Simulation summary

Q: What does GGA-PBEsol give for a foreign Mo atom on the (0001) crystal face of Ru in P6₃/mmc, no. 194 (Mo replacing one surface-layer Ru atom every 8.1 Å along the foot of the close-packed, square-faceted A step, on unreconstructed vicinal (011̄9) with alternating A and B steps an average of 10.5 Å apart)?
A: The height h above the ideal (unrelaxed) step edge is -2.03 Å, the lateral offset from the unrelaxed step edge toward the lower terrace is 1.59 Å and the minimum Mo-Ru distance is 2.56 Å.